First-principles data

Crystal, Space group, System, Functional, Remark, Result
bare (111) surface of cubic bixbyite In2O3, -, "C atom (bonded to 3 H and N; C-N 1.46 Å; one of 5 alike) of intact adsorbed HfCp(NMe2)3, coverage 0.56 per nm²", r²SCAN on r²SCAN+rVV10 geometries, "at best metastable, as a reacted form is lower", "ground-state QTAIM charge of C 0.37 e; Q_Bader of C (final state, incl. core-hole charge) -0.79 e; ΔN_Bader of the adsorbate (core-hole state minus ground state, overestimates charge transfer) 0.15; initial-state ΔBE(C 1s) range across like atoms (max − min) 0.64 eV"
bare (111)-oriented copper surface, -, "C atom (bonded to 2 H, C and S; one of 2 alike) of intact adsorbed Et2S, coverage 1.14 per nm²", r²SCAN on r²SCAN+rVV10 geometries, -, "ground-state QTAIM charge of C -0.10 e; Q_Bader of C (final state, incl. core-hole charge) -1.06 e; ΔN_Bader of the adsorbate (core-hole state minus ground state, overestimates charge transfer) 0.62"
non-crystalline HfO2 carrying 6.7 OH per nm² of surface, -, "C atom (in C6H16HfN2; bonded to 3 H and C; one of 2 alike) of the adsorbed product of the step O-H* + O-Hf(NEtMe)3* → (O)2Hf(NEtMe)2* + HNEtMe (earlier: Hf(NEtMe)4 binds at O-H and loses NEtMe as HNEtMe), coverage 0.84 per nm²", r²SCAN on r²SCAN+rVV10 geometries, "one small patch, and a learned potential made the glass; the product may have lower forms", "ground-state QTAIM charge of C 0.14 e; Q_Bader of C (final state, incl. core-hole charge) -1.10 e; ΔN_Bader of the adsorbate (core-hole state minus ground state, overestimates charge transfer) 0.13"
bare (0001)-oriented cobalt surface, -, "C atom (in CH3; bonded to 3 H, and to 3 Co of the surface) of the adsorbed product of the step InMe3 → InMe2* + Me*, coverage 1.19 per nm²", r²SCAN on r²SCAN+rVV10 geometries, the product may have lower forms, "ground-state QTAIM charge of C -0.49 e; Q_Bader of C (final state, incl. core-hole charge) -1.23 e; ΔN_Bader of the adsorbate (core-hole state minus ground state, overestimates charge transfer) 0.67"
"ZrO2(-111) (monoclinic, clean surface)", -, "C atom (bonded to O and Co) of intact adsorbed CoCp(CO)2, coverage 0.75 per nm²", r²SCAN on r²SCAN+rVV10 geometries, "less sure, as electrons probably drifted into a level that the hole pulls down", "Q_Bader of C (final state, incl. core-hole charge) 0.20 e; ΔN_Bader of the adsorbate (core-hole state minus ground state, overestimates charge transfer) 0.24"
pristine p(2×2)-reconstructed Ge(100) with buckled dimers, -, "C atom (bonded to H, 2 C and Ru; one of 9 alike) of intact adsorbed RuCp2, coverage 0.78 per nm²", r²SCAN on r²SCAN+rVV10 geometries, "partly dissociated, with a bond stretched by over 18%", "ground-state QTAIM charge of C -0.20 e; Q_Bader of C (final state, incl. core-hole charge) -1.22 e; ΔN_Bader of the adsorbate (core-hole state minus ground state, overestimates charge transfer) 0.28; initial-state ΔBE(C 1s) range across like atoms (max − min) 0.46 eV"
"Si(110) with a full monolayer of H, one bound to each top Si atom", -, "C atom (in C5H3F6O2; bonded to 2 C and O) of reacted hexafluoroacetylacetone (enol) (turned into C5H3F6O2 (with H from the slab, on Si)), coverage 0.80 per nm²", r²SCAN on r²SCAN+rVV10 geometries, other products may be lower, ground-state QTAIM charge of C 0.49 e
"hydroxylated anatase TiO2(001), with 4.7 terminal OH per nm²", -, "C atom (in C8H19O3Ti; bonded to 3 H and C; one of 6 alike) of the adsorbed product of the step O-Ti(OtBu)3* + H2O → O-Ti(OH)(OtBu)2* + tBuOH (earlier: Ti(OtBu)4 binds at O-H and loses OtBu as tBuOH), coverage 0.78 per nm²", r²SCAN on r²SCAN+rVV10 geometries, the real surface's full reconstruction is left out; the product may have lower forms, "ground-state QTAIM charge of C -0.05 e; Q_Bader of C (final state, incl. core-hole charge) -1.12 e; ΔN_Bader of the adsorbate (core-hole state minus ground state, overestimates charge transfer) 0.15; initial-state ΔBE(C 1s) range across like atoms (max − min) 0.30 eV"
bare TiN(100), -, "C atom (bonded to 2 H and 2 F) of intact adsorbed CH2F2, coverage 0.86 per nm²", r²SCAN on r²SCAN+rVV10 geometries, -, ground-state QTAIM charge of C 1.13 e
β-Si3N4(0001) surface with 6.0 F and 6.0 NH per nm², -, "C atom (in C4H10Al; bonded to 2 H, C and Al; one of 2 alike) of reacted AlEt3 (split into C4H10AlF (with F from the slab, on F) and C2H5 (on Si)), coverage 0.67 per nm²", r²SCAN on r²SCAN+rVV10 geometries, other products may be lower, "ground-state QTAIM charge of C -0.65 e; Q_Bader of C (final state, incl. core-hole charge) -1.32 e; ΔN_Bader of the adsorbate (core-hole state minus ground state, overestimates charge transfer) 0.09; initial-state ΔBE(C 1s) range across like atoms (max − min) 0.12 eV"
bare (111)-oriented aluminum surface, -, "C atom (in C11H10Co2O5; bonded to O and Co; one of 5 alike) of the adsorbed product of the step CCTBA → CO* + C11H10Co2O5* (CCTBA dissociates at its Co-C bond), coverage 0.91 per nm²", r²SCAN on r²SCAN+rVV10 geometries, the product may have lower forms, "ground-state QTAIM charge of C 0.93 e; Q_Bader of C (final state, incl. core-hole charge) 0.25 e; ΔN_Bader of the adsorbate (core-hole state minus ground state, overestimates charge transfer) 0.90; initial-state ΔBE(C 1s) range across like atoms (max − min) 0.46 eV"
clean AlN(10-10), -, "C atom (bonded to H and 2 C, and to Al of the surface; one of 2 alike) of adsorbed HfCp(NMe2)3 (with a ligand detached from its metal), coverage 0.59 per nm²", r²SCAN on r²SCAN+rVV10 geometries, "partly dissociated, with a bond stretched by over 18%; at best metastable, as a reacted form is lower", "ground-state QTAIM charge of C -0.41 e; Q_Bader of C (final state, incl. core-hole charge) -1.39 e; ΔN_Bader of the adsorbate (core-hole state minus ground state, overestimates charge transfer) 0.19"
clean In0.5Ga0.5As(110), -, "C atom (bonded to 2 H, C and S) of intact adsorbed EtSH, coverage 0.69 per nm²", r²SCAN on r²SCAN+rVV10 geometries, the alloy is an ordered stand-in, "ground-state QTAIM charge of C -0.04 e; Q_Bader of C (final state, incl. core-hole charge) -1.09 e; ΔN_Bader of the adsorbate (core-hole state minus ground state, overestimates charge transfer) 0.27"
α-cristobalite SiO2(101) with 4.9 single silanols per nm², -, "C atom (in C10H28GeO2SbSi2; bonded to 3 H and Si; one of 6 alike) of the adsorbed product of the step O-Ge(OEt)3* + Sb(SiMe3)3 → O-Ge(OEt)2(Sb(SiMe3)2)* + SiMe3(OEt) (earlier: Ge(OEt)4 binds at O-H and loses OEt as EtOH), coverage 0.61 per nm²", r²SCAN on r²SCAN+rVV10 geometries, "the product may have lower forms; less sure, as electrons probably drifted into a level that the hole pulls down", "Q_Bader of C (final state, incl. core-hole charge) -1.44 e; ΔN_Bader of the adsorbate (core-hole state minus ground state, overestimates charge transfer) 0.06"
F/a-Al2O3 at 7.2 F atoms nm⁻², -, "C atom (in CF; bonded to F, and to O and Al of the surface) of reacted CF2 (split into CF (on Al and O) and F (on Al)), coverage 0.90 per nm²", r²SCAN on r²SCAN+rVV10 geometries, "one small patch, and a learned potential made the glass; the surface is metastable, as it has a lower form; other products may be lower; less sure, as electrons probably drifted into a level that the hole pulls down", "Q_Bader of C (final state, incl. core-hole charge) 0.63 e; ΔN_Bader of the adsorbate (core-hole state minus ground state, overestimates charge transfer) 1.10"
bare Ta(110), -, "C atom (in C2H5Ga; bonded to 3 H and C) of reacted GaEt3 (split into C2H5Ga (on Ta), C2H5 (on Ta), C2H4 (on Ta) and H (on Ta)), coverage 0.81 per nm²", r²SCAN on r²SCAN+rVV10 geometries, other products may be lower, ground-state QTAIM charge of C 0.01 e
bare Mo(110), -, "C atom (bonded to 2 H, N and C) of intact adsorbed HNEtMe, coverage 0.89 per nm²", r²SCAN on r²SCAN+rVV10 geometries, -, "ground-state QTAIM charge of C 0.36 e; Q_Bader of C (final state, incl. core-hole charge) -0.78 e; ΔN_Bader of the adsorbate (core-hole state minus ground state, overestimates charge transfer) 0.40"
"hydroxylated hexagonal La2O3(0001), with 10.0 OH per nm²", -, "C atom (in C3H7AlO; bonded to 3 H and C; one of 2 alike) of the adsorbed product of the step O-H* + O-AlMe(OiPr)* → (O)2Al(OiPr)* + CH4 (earlier: AlMe2(OiPr) monomer binds at O-H and loses Me as CH4), coverage 0.83 per nm²", r²SCAN on r²SCAN+rVV10 geometries, "one of several forms of this termination; the surface is metastable, as it has a lower form; the product may have lower forms; a little less sure, as it converged slowly", "Q_Bader of C (final state, incl. core-hole charge) -1.07 e; ΔN_Bader of the adsorbate (core-hole state minus ground state, overestimates charge transfer) 0.08"
clean C54-TiSi2(001), -, "C atom (bonded to H, N and 2 C; one of 2 alike) of intact adsorbed SiH3(NiPr2), coverage 0.64 per nm²", r²SCAN on r²SCAN+rVV10 geometries, "the thin slab distorts; the surface is metastable, as it has a lower form; a bond of the surface opens; the hole is probably overscreened in this small cell; a charge-transfer final state, so the main line may lie higher", "Q_Bader of C (final state, incl. core-hole charge) -0.70 e; ΔN_Bader of the adsorbate (core-hole state minus ground state, overestimates charge transfer) 0.45"
bare (111)-oriented palladium surface, -, "C atom (in C2H5; bonded to 2 H and C, and to Pd of the surface; one of 2 alike) of reacted AlEt3 (split into C2H5Al (on Pd) and 2 × C2H5 (on Pd)), coverage 0.95 per nm²", r²SCAN on r²SCAN+rVV10 geometries, other products may be lower, "ground-state QTAIM charge of C -0.11 e; Q_Bader of C (final state, incl. core-hole charge) -1.04 e; ΔN_Bader of the adsorbate (core-hole state minus ground state, overestimates charge transfer) 0.84"
4H-silicon carbide, "P6_3mc, no. 186", "B(Si)–Cl(C) complex, 4H polytype, charge 0, on the C site with 4 Si at 1.88 to 1.90 Å and the Si site with 4 C at 1.88 to 1.89 Å", r2SCAN meta-GGA, -, q_Bader(C) averaged over 2 atoms 3.9 Å from the defect center -2.74 e; Bader atomic charge at a single C site (distance to defect centre: 4.1 Å) -2.74 e
Ru(0001)-(1×1)-H with H in all fcc hollows, -, "C atom (bonded to 3 H and C; one of 6 alike) of intact adsorbed SiH2(NHtBu)2, coverage 0.63 per nm²", r²SCAN on r²SCAN+rVV10 geometries, "at best metastable, as a reacted form is lower", ground-state QTAIM charge of C 0.04 e; initial-state ΔBE(C 1s) range across like atoms (max − min) 0.16 eV
bare W(110), -, "C atom (in C4H10O2P; bonded to 2 H and 2 C; one of 2 alike) of reacted BuPO3H2 (split into C4H10O2P (on W) and OH (on W)), coverage 0.67 per nm²", r²SCAN on r²SCAN+rVV10 geometries, other products may be lower, "ground-state QTAIM charge of C 0.04 e; Q_Bader of C (final state, incl. core-hole charge) -1.09 e; ΔN_Bader of the adsorbate (core-hole state minus ground state, overestimates charge transfer) 0.42; initial-state ΔBE(C 1s) range across like atoms (max − min) 0.21 eV"
bare Pt(111), -, "C atom (in C12H9Co2O6; bonded to O and Co, and to Pt of the surface; one of 4 alike) of reacted dicobalt hexacarbonyl tert-butylacetylene (split into C12H9Co2O6 (on Pt) and H (on Pt)), coverage 0.94 per nm²", r²SCAN on r²SCAN+rVV10 geometries, other products may be lower, "ground-state QTAIM charge of C 0.93 e; Q_Bader of C (final state, incl. core-hole charge) 0.25 e; ΔN_Bader of the adsorbate (core-hole state minus ground state, overestimates charge transfer) 1.05; initial-state ΔBE(C 1s) range across like atoms (max − min) 0.05 eV"